Calculated properties

transition-state theory on HSE06-D3(BJ)//r2SCAN+rVV10 with a CCSD(T) cluster correction run on α-cristobalite SiO2(101) with 4.9 single silanols per nm², etch step (*CH2)(*O)2SiF + CH3F(g) → (*CH2)(*O)SiF2 + *OCH3 (CH3F breaking the Si-O back bond; CH2 in place of one of the site's O neighbours), 1.63 nm² cell (remark: r2SCAN+rVV10 missed its lab check on barriers; a lower path may exist) finished: log10(r/s⁻¹) for barrier crossing per vacant site from the gas at 1 Torr and 25 °C = -53.9, log10(r/s⁻¹) for barrier crossing per vacant site from the gas at 1 Torr and 250 °C = -30.2, log10(r/s⁻¹) for barrier crossing per vacant site from the gas at 1 Torr and 600 °C = -17.3, log base 10 of the per-second reaction rate constant of the adsorbed species at 25 °C = -49.8, log base 10 of the per-second reaction rate constant of the adsorbed species at 250 °C = -23.7, log base 10 of the per-second reaction rate constant of the adsorbed species at 600 °C = -9.8
transition-state theory on RPBE//r2SCAN+rVV10 run on AlN(10-10) passivated with OH on Al and H on N, one on each top-layer atom, reaction O-H* + Si2Cl6 → O-Si(SiCl3)Cl2* + HCl (first ligand exchange; SiCl3 = trichlorosilyl), 0.93 nm² surface cell (remark: r2SCAN+rVV10 missed its lab check on barriers; a barrierless path may exist; a lower path may exist; this method's largest rise lies between other states) finished: log10(rate/s⁻¹) per free site from the gas at 1 Torr, 100 °C = -13.1, log10(rate/s⁻¹) per free site from the gas at 1 Torr, 200 °C = -10.5, log10(rate/s⁻¹) per free site from the gas at 1 Torr, 300 °C = -8.8, log10(rate/s⁻¹) per free site from the gas at 1 Torr, 400 °C = -7.6
transition-state theory on rev-vdW-DF2//r2SCAN+rVV10 run on hydrogen-terminated germanium (111) with one Ge-H bond per top-layer atom, etch step (*Ge)GeHF2 + HF(g) → *GeH + GeHF3(g) (HF breaking the last Ge-Ge back bond), 1.25 nm² surface cell (remark: r2SCAN+rVV10 missed its lab check on barriers) finished: log10(r/s⁻¹) for barrier crossing per vacant site from the gas at 1 Torr and 25 °C = -19.1, log10(r/s⁻¹) for barrier crossing per vacant site from the gas at 1 Torr and 250 °C = -9.6, log10(r/s⁻¹) for barrier crossing per vacant site from the gas at 1 Torr and 600 °C = -4.3, log base 10 of the per-second reaction rate constant of the adsorbed species at 25 °C = -14.9, log base 10 of the per-second reaction rate constant of the adsorbed species at 250 °C = -3.3, log base 10 of the per-second reaction rate constant of the adsorbed species at 600 °C = 2.9
transition-state theory on r2SCAN+rVV10 run on Co(0001) clean surface, reaction SiCl4 → SiCl3* + Cl* (dissociative adsorption), 0.84 nm² surface cell (remark: this method missed its lab check on barriers) finished: log10(rate/s⁻¹) per free site from the gas at 1 Torr, 100 °C = 2.6, log10(rate/s⁻¹) per free site from the gas at 1 Torr, 200 °C = 2.5, log10(rate/s⁻¹) per free site from the gas at 1 Torr, 300 °C = 2.5, log10(rate/s⁻¹) per free site from the gas at 1 Torr, 400 °C = 2.5, log10[k(100 °C)/s⁻¹], starting from the adsorbed state = 6.9, log10[k(200 °C)/s⁻¹], starting from the adsorbed state = 8.1
transition-state theory on RPBE//r2SCAN+rVV10 run on β-Si3N4(0001) with respective NH2 and NH surface densities of 6.0 and 6.0 nm⁻², reaction N-Zr(C5H5)(NH2)2* + NH3 → N-Zr(NH2)3* + CpH (co-reactant's ligand exchange; following N-H* + ZrCp(NMe2)3 → N-Zr(C5H5)(NMe2)2* + HNMe2 and then N-Zr(C5H5)(NMe2)2* + NH3 → N-Zr(C5H5)(NH2)(NMe2)* + HNMe2 and then N-Zr(C5H5)(NH2)(NMe2)* + NH3 → N-Zr(C5H5)(NH2)2* + HNMe2; the grafted Zr is bonded to one NH of the surface), 1.50 nm² supercell (remark: r2SCAN+rVV10 missed its lab check on barriers; a higher saddle may lie on the way) finished: log10(r/s⁻¹) per free site from the gas at 1 Torr and 100 °C = -17.6, log10(r/s⁻¹) per free site from the gas at 1 Torr and 200 °C = -13.3, log10(r/s⁻¹) per free site from the gas at 1 Torr and 300 °C = -10.4, log10(r/s⁻¹) per free site from the gas at 1 Torr and 400 °C = -8.4
transition-state theory on RPBE//r2SCAN+rVV10 run on 3C-SiC(001) (2×1), H-covered apart from the site, reaction SiHCl3(g) → SiHCl2* + Cl* (dissociative adsorption) at the two atoms of one dimer (bare Si and bare Si), 1.52 nm² surface cell (remark: r2SCAN+rVV10 missed its lab check on barriers) finished: log10(rate/s⁻¹) per free site from the gas at 1 Torr, 1100 °C = -0.5, log10(rate/s⁻¹) per free site from the gas at 1 Torr, 1350 °C = -0.1, log10(rate/s⁻¹) per free site from the gas at 1 Torr, 1600 °C = 0.1
transition-state theory on ωB97M-V//r2SCAN+rVV10 run on H-covered GaN(000-1), reaction GeH4(g) + H* → GeH3* + H2(g) (exchange with a surface group; the molecule's Ge atom gives one of its own H atoms to the leaving group, and takes the surface's) at a surface N atom, H on three top atoms in four, 1.05 nm² cell (remark: not checked against measurements; a lower path may exist) finished: log10(rate/s⁻¹) per free site from the gas at 1 Torr, 700 °C = -6.8, log10(rate/s⁻¹) per free site from the gas at 1 Torr, 900 °C = -4.3, log10(rate/s⁻¹) per free site from the gas at 1 Torr, 1100 °C = -2.4, log10(k/s⁻¹) from an intermediate at 700 °C = -2.4, log10(k/s⁻¹) from an intermediate at 900 °C = 0.5, log10(k/s⁻¹) from an intermediate at 1100 °C = 2.6
transition-state theory on r2SCAN+rVV10 run on bare GaAs(110) surface, reaction AsH3(g) → AsH2* + H* (dissociative adsorption; AsH2 goes to the Ga atom and H to the N atom) at two bonded surface atoms (bare Ga and bare N), 1.35 nm² surface cell (remark: this method missed its lab check on barriers) finished: log10(rate/s⁻¹) per free site from the gas at 1 Torr, 400 °C = 1.1, log10(rate/s⁻¹) per free site from the gas at 1 Torr, 550 °C = 1.5, log10(rate/s⁻¹) per free site from the gas at 1 Torr, 700 °C = 1.8, log10[k(400 °C)/s⁻¹], starting from the adsorbed state = 6.7, log10[k(550 °C)/s⁻¹], starting from the adsorbed state = 7.8, log10[k(700 °C)/s⁻¹], starting from the adsorbed state = 8.6
transition-state theory on r2SCAN+rVV10 run on F-terminated diamond(100)-(2×1), one F per dimer atom, etch step (*C)2(*CF)CF + HF(g) → (*C)2CF2 + *CHF (HF breaking the C-C dimer bond), 1.01 nm² surface cell (remark: this method missed its lab check on barriers) finished: log10(r/s⁻¹) for barrier crossing per vacant site from the gas at 1 Torr and 25 °C = -97.8, log10(r/s⁻¹) for barrier crossing per vacant site from the gas at 1 Torr and 250 °C = -54.8, log10(r/s⁻¹) for barrier crossing per vacant site from the gas at 1 Torr and 600 °C = -31.9, log base 10 of the per-second reaction rate constant of the adsorbed species at 25 °C = -91.9
transition-state theory on r2SCAN+rVV10 run on hydrogen-terminated silicon (111) with one Si-H bond per top-layer atom, etch step (*Si)3Si(OCH3) + HF(g) → (*Si)2SiF(OCH3) + *SiH (HF breaking the Si-Si back bond), 1.15 nm² surface cell (remark: this method missed its lab check on barriers) finished: log10(r/s⁻¹) for barrier crossing per vacant site from the gas at 1 Torr and 25 °C = -20.0, log10(r/s⁻¹) for barrier crossing per vacant site from the gas at 1 Torr and 250 °C = -10.2, log10(r/s⁻¹) for barrier crossing per vacant site from the gas at 1 Torr and 600 °C = -4.8, log base 10 of the per-second reaction rate constant of the adsorbed species at 25 °C = -17.3, log base 10 of the per-second reaction rate constant of the adsorbed species at 250 °C = -4.5, log base 10 of the per-second reaction rate constant of the adsorbed species at 600 °C = 2.3
transition-state theory on RPBE//r2SCAN+rVV10 run on bare AlSb(110) surface, reaction SiH4(g) → SiH3* + H* (dissociative adsorption; SiH3 goes to the Sb atom and H to the Al atom) at two bonded surface atoms (bare Al and bare Sb), 1.61 nm² surface cell (remark: r2SCAN+rVV10 missed its lab check on barriers) finished: log10(rate/s⁻¹) per free site from the gas at 1 Torr, 400 °C = -5.5, log10(rate/s⁻¹) per free site from the gas at 1 Torr, 550 °C = -3.9, log10(rate/s⁻¹) per free site from the gas at 1 Torr, 700 °C = -2.7
transition-state theory on RPBE//r2SCAN+rVV10 run on hydroxylated TiO2 (anatase) (001), 4.7 terminal OH/nm^2, reaction OH* + H2O2 → OOH* + H2O (surface group's replacement), 1.28 nm² surface cell (remark: not checked against measurements; a higher saddle may lie on the way) finished: log10(rate/s⁻¹) per free site from the gas at 1 Torr, 100 °C = -9.6, log10(rate/s⁻¹) per free site from the gas at 1 Torr, 200 °C = -7.4, log10(rate/s⁻¹) per free site from the gas at 1 Torr, 300 °C = -5.9, log10(rate/s⁻¹) per free site from the gas at 1 Torr, 400 °C = -4.9, log10[k(100 °C)/s⁻¹], starting from the adsorbed state = -0.8, log10[k(200 °C)/s⁻¹], starting from the adsorbed state = 2.1
transition-state theory on RPBE//r2SCAN+rVV10 run on bare InAs(110) surface, reaction Zn(CH3)2(g) → ZnCH3* + CH3* (dissociative adsorption; ZnCH3 goes to the As atom and CH3 to the In atom) at two bonded surface atoms (bare In and bare As), 1.57 nm² surface cell (remark: r2SCAN+rVV10 missed its lab check on barriers) finished: log10(rate/s⁻¹) per free site from the gas at 1 Torr, 400 °C = -2.4, log10(rate/s⁻¹) per free site from the gas at 1 Torr, 550 °C = -1.5, log10(rate/s⁻¹) per free site from the gas at 1 Torr, 700 °C = -0.9
transition-state theory on RPBE//r2SCAN+rVV10 run on clean GaAs(001)-β2(2×4), reaction Sb(CH3)3(g) → Sb(CH3)2* + CH3* (dissociative adsorption; Sb(CH3)2 goes to the As atom and CH3 to the Ga atom) at a threefold atom at the trench's edge and the dimer atom that it bears (bare Ga and bare As), 2.55 nm² cell (remark: r2SCAN+rVV10 missed its lab check on barriers; a higher saddle may lie on the way; a lower path may exist) finished: log10(rate/s⁻¹) per free site from the gas at 1 Torr, 400 °C = -11.9, log10(rate/s⁻¹) per free site from the gas at 1 Torr, 550 °C = -9.6, log10(rate/s⁻¹) per free site from the gas at 1 Torr, 700 °C = -8.0
transition-state theory on ωB97M-V//r2SCAN+rVV10 run on HfF4 in the amorphous phase, ligand transfer F* + SOCl2 → Cl* + SOFCl, which hands Cl to a top Hf atom (originally bonded to 6 F), 1.39 nm² surface cell (remark: r2SCAN+rVV10 missed its lab check on barriers; a lower path may exist; one site of one small amorphous model; the barrier may be largely the molecule's release from another site; the products lie above the transition state) finished: log10(rate/s⁻¹) per free site, from the gas at 1 Torr and 150 °C = 1.8, log10(rate/s⁻¹) per free site, from the gas at 1 Torr and 250 °C = 1.5, log10(rate/s⁻¹) per free site, from the gas at 1 Torr and 350 °C = 1.3, log10 of the kinetic constant in s⁻¹ for the adsorbed molecule passing over the barrier at 150 °C = 2.5, log10 of the kinetic constant in s⁻¹ for the adsorbed molecule passing over the barrier at 250 °C = 4.4, log10 of the kinetic constant in s⁻¹ for the adsorbed molecule passing over the barrier at 350 °C = 5.7
transition-state theory on HSE06-D3(BJ)//r2SCAN+rVV10 run on bare tetragonal SrTiO3(001), TiO2-ended, etch step CH2F2(g) → CH2F (on 1 O and 1 Ti) + F (on 1 Ti) (CH2F2 breaking its C-F bond), 1.21 nm² cell (remark: not checked against measurements) finished: log10(rate/s⁻¹) per free site, from the gas at 1 Torr and 25 °C = -15.2, log10(rate/s⁻¹) per free site, from the gas at 1 Torr and 250 °C = -8.3, log10(rate/s⁻¹) per free site, from the gas at 1 Torr and 600 °C = -4.3, log10 of the kinetic constant in s⁻¹ for the adsorbed molecule passing over the barrier at 25 °C = -12.1, log10 of the kinetic constant in s⁻¹ for the adsorbed molecule passing over the barrier at 250 °C = -1.6, log10 of the kinetic constant in s⁻¹ for the adsorbed molecule passing over the barrier at 600 °C = 4.1
transition-state theory on HSE06-D3(BJ)//r2SCAN+rVV10 run on fluorinated α-Al2O3(0001) with 10.2 F/nm², ligand transfer F* + BCl3 → Cl* + BFCl2, which hands Cl to a top Al atom (originally bonded to 2 O and 2 F), 1.37 nm² surface cell (remark: r2SCAN+rVV10 missed its lab check on barriers; a lower path may exist; the starting site has a lower form) finished: log10(rate/s⁻¹) per free site, from the gas at 1 Torr and 250 °C = 4.6, log10(rate/s⁻¹) per free site, from the gas at 1 Torr and 350 °C = 4.1, log10 of the kinetic constant in s⁻¹ for the adsorbed molecule passing over the barrier at 150 °C = 11.9, log10 of the kinetic constant in s⁻¹ for the adsorbed molecule passing over the barrier at 250 °C = 12.1
transition-state theory on RPBE//r2SCAN+rVV10 run on otherwise H-covered Ge(001)-2×1, reaction SiH3CH3(g) → SiH2CH3* + H* (dissociative adsorption; SiH2CH3 goes to the Ge atom and H to the Sn atom) at the two atoms of one dimer (bare Ge and bare Sn), 2.56 nm² cell (remark: r2SCAN+rVV10 missed its lab check on barriers) finished: log10(rate/s⁻¹) per free site from the gas at 1 Torr, 300 °C = -8.0, log10(rate/s⁻¹) per free site from the gas at 1 Torr, 400 °C = -6.5, log10(rate/s⁻¹) per free site from the gas at 1 Torr, 500 °C = -5.3
transition-state theory on ωB97M-V//r2SCAN+rVV10 run on LiF(100), ligand transfer F* + HBr → Br* + HF, which hands Br to a top Li atom (originally bonded to 5 F), 1.18 nm² cell (remark: r2SCAN+rVV10 missed its lab check on barriers; a lower path may exist; the saddle may be that of another motion) finished: log10(rate/s⁻¹) per free site, from the gas at 1 Torr and 150 °C = -4.7, log10(rate/s⁻¹) per free site, from the gas at 1 Torr and 250 °C = -3.2, log10(rate/s⁻¹) per free site, from the gas at 1 Torr and 350 °C = -2.2, log10 of the kinetic constant in s⁻¹ for the adsorbed molecule passing over the barrier at 150 °C = 3.1, log10 of the kinetic constant in s⁻¹ for the adsorbed molecule passing over the barrier at 250 °C = 4.9, log10 of the kinetic constant in s⁻¹ for the adsorbed molecule passing over the barrier at 350 °C = 6.2
transition-state theory on rev-vdW-DF2//r2SCAN+rVV10 run on wurtzite ZnO(0001) with a bridging hydroxyl coverage of 5.6 OH/nm², reaction O-Sn(OMe)3* + H2O → O-Sn(OH)(OMe)2* + MeOH (co-reactant's ligand exchange; following O-H* + Sn(OMe)4 → O-Sn(OMe)3* + MeOH; the grafted Sn is bonded to one O and one OH of the surface), 1.08 nm² surface cell (remark: r2SCAN+rVV10 missed its lab check on barriers; a higher saddle may lie on the way; the barrier may be largely the molecule's release from another site; the polar slab has an unscreened field; the products lie above the transition state) finished: log10(rate/s⁻¹) per free site from the gas at 1 Torr, 400 °C = 4.6, log10[k(100 °C)/s⁻¹], starting from the adsorbed state = 3.5, log10[k(200 °C)/s⁻¹], starting from the adsorbed state = 5.7, log10[k(300 °C)/s⁻¹], starting from the adsorbed state = 7.2, log10[k(400 °C)/s⁻¹], starting from the adsorbed state = 8.2
transition-state theory on rev-vdW-DF2//r2SCAN+rVV10 run on hydroxylated monoclinic HfO2(001), with 7.6 bridging OH per nm², reaction O-Zr(C5H5)(NMe2)2* + H2O → O-Zr(C5H5)(NMe2)(OH)* + HNMe2 (co-reactant's ligand exchange; following O-H* + ZrCp(NMe2)3 → O-Zr(C5H5)(NMe2)2* + HNMe2; the grafted Zr is bonded to two O and one OH of the surface), 1.06 nm² supercell (remark: r2SCAN+rVV10 missed its lab check on barriers; a higher saddle may lie on the way; the barrier may be largely the molecule's release from another site) finished: log10(r/s⁻¹) per free site from the gas at 1 Torr and 100 °C = 1.1, log10(r/s⁻¹) per free site from the gas at 1 Torr and 200 °C = 1.3, log10(r/s⁻¹) per free site from the gas at 1 Torr and 300 °C = 1.5, log10(r/s⁻¹) per free site from the gas at 1 Torr and 400 °C = 1.6, base-10 log of the elementary-step rate constant, in s⁻¹, from the adsorbed initial state at 100 °C = 1.7, base-10 log of the elementary-step rate constant, in s⁻¹, from the adsorbed initial state at 200 °C = 4.1
transition-state theory on ωB97M-V//r2SCAN+rVV10 run on α-AlF3(01-12) at its fivefold site, ligand transfer F* + SiHCl(CH3)2 → H* + SiFCl(CH3)2, which hands H to a top Al atom (originally bonded to 5 F), 1.92 nm² cell (remark: r2SCAN+rVV10 missed its lab check on barriers; a lower path may exist) finished: log10(rate/s⁻¹) per free site, from the gas at 1 Torr and 150 °C = -12.4, log10(rate/s⁻¹) per free site, from the gas at 1 Torr and 250 °C = -10.1, log10(rate/s⁻¹) per free site, from the gas at 1 Torr and 350 °C = -8.5, log10 of the kinetic constant in s⁻¹ for the adsorbed molecule passing over the barrier at 150 °C = -11.2, log10 of the kinetic constant in s⁻¹ for the adsorbed molecule passing over the barrier at 250 °C = -6.7, log10 of the kinetic constant in s⁻¹ for the adsorbed molecule passing over the barrier at 350 °C = -3.7
transition-state theory on HSE06-D3(BJ)//r2SCAN+rVV10 run on bare ZnS(110) of the F4̄3m zinc-blende polymorph, etch step CCl4(g) → CCl3 (near the surface, with no covalent bond to it) + Cl (on 1 Zn), where the CCl3 is held as a cation (CCl4 breaking its C-Cl bond), 1.22 nm² surface cell (remark: not checked against measurements; the saddle may be that of another motion) finished: log10(rate/s⁻¹) per free site, from the gas at 1 Torr and 25 °C = -10.5, log10(rate/s⁻¹) per free site, from the gas at 1 Torr and 250 °C = -4.9, log10(rate/s⁻¹) per free site, from the gas at 1 Torr and 600 °C = -1.8, log10 of the kinetic constant in s⁻¹ for the adsorbed molecule passing over the barrier at 25 °C = -8.4, log10 of the kinetic constant in s⁻¹ for the adsorbed molecule passing over the barrier at 250 °C = 0.9, log10 of the kinetic constant in s⁻¹ for the adsorbed molecule passing over the barrier at 600 °C = 5.8
transition-state theory on rev-vdW-DF2//r2SCAN+rVV10 run on TiN(111) terminated by a full O layer occupying the next N lattice sites, with one O in three bearing H, reaction O-H* + WF6 → O-WF5* + HF (first ligand exchange), 0.93 nm² surface cell (remark: r2SCAN+rVV10 missed its lab check on barriers) finished: log10(rate/s⁻¹) per free site from the gas at 1 Torr, 100 °C = 0.7, log10(rate/s⁻¹) per free site from the gas at 1 Torr, 200 °C = 0.9, log10(rate/s⁻¹) per free site from the gas at 1 Torr, 300 °C = 1.0, log10(rate/s⁻¹) per free site from the gas at 1 Torr, 400 °C = 1.1, log10[k(100 °C)/s⁻¹], starting from the adsorbed state = 1.4, log10[k(200 °C)/s⁻¹], starting from the adsorbed state = 3.6
transition-state theory on r2SCAN+rVV10 run on hydroxyl-covered β-Ga2O3(010) surface bearing 5.8 terminal and 5.8 bridging OH groups nm⁻², reaction O-InCl2* + H2O → O-InCl(OH)* + HCl (co-reactant's ligand exchange; following O-H* + InCl3 → O-InCl2* + HCl; the grafted In is bonded to one O and two OH of the surface), 1.37 nm² surface cell (remark: this method missed its lab check on barriers; the barrier may be largely the molecule's release from another site; the products lie above the transition state) finished: log10(rate/s⁻¹) per free site from the gas at 1 Torr, 200 °C = 0.0, log10(rate/s⁻¹) per free site from the gas at 1 Torr, 300 °C = 0.3, log10(rate/s⁻¹) per free site from the gas at 1 Torr, 400 °C = 0.5, log10[k(100 °C)/s⁻¹], starting from the adsorbed state = -0.4, log10[k(200 °C)/s⁻¹], starting from the adsorbed state = 2.3, log10[k(300 °C)/s⁻¹], starting from the adsorbed state = 4.1
transition-state theory on rev-vdW-DF2//r2SCAN+rVV10 run on clean Si(001)-(2×1), reaction PH3(g) → PH2* + H* (dissociative adsorption) at neighbouring atoms of two dimers in one row (bare Ge and bare Ge), 2.36 nm² surface cell (remark: r2SCAN+rVV10 missed its lab check on barriers; a state with two lone dangling bonds may have a lower, spin-polarized form) finished: log10(rate/s⁻¹) per free site from the gas at 1 Torr, 400 °C = 4.0, log10(rate/s⁻¹) per free site from the gas at 1 Torr, 600 °C = 3.6, log10(rate/s⁻¹) per free site from the gas at 1 Torr, 800 °C = 3.5, log10(rate/s⁻¹) per free site from the gas at 1 Torr, 1000 °C = 3.4
transition-state theory on HSE06-D3(BJ)//r2SCAN+rVV10 run on amorphous Si2N2O with surface concentrations [NH2] = 1.7 nm⁻², [OH] = 3.4 nm⁻² and [NH] = 3.4 nm⁻², etch step (*N)(*O)2SiF + HCl(g) → (*N)(*O)SiClF + *OH (HCl breaking the Si-O back bond), Si site, starting neighbours F 1.59 Å, O 1.62 Å, O 1.62 Å, N 1.70 Å, the 1.62 Å bond breaks, 1.18 nm² surface cell (remark: r2SCAN+rVV10 missed its lab check on barriers; its edge-sharing tetrahedra may be unusually reactive; one patch of a glass that a learned potential made; one site of one small amorphous model; the surface is metastable, as it has a lower form) finished: log10(r/s⁻¹) for barrier crossing per vacant site from the gas at 1 Torr and 25 °C = -9.2, log10(r/s⁻¹) for barrier crossing per vacant site from the gas at 1 Torr and 250 °C = -4.4, log10(r/s⁻¹) for barrier crossing per vacant site from the gas at 1 Torr and 600 °C = -1.7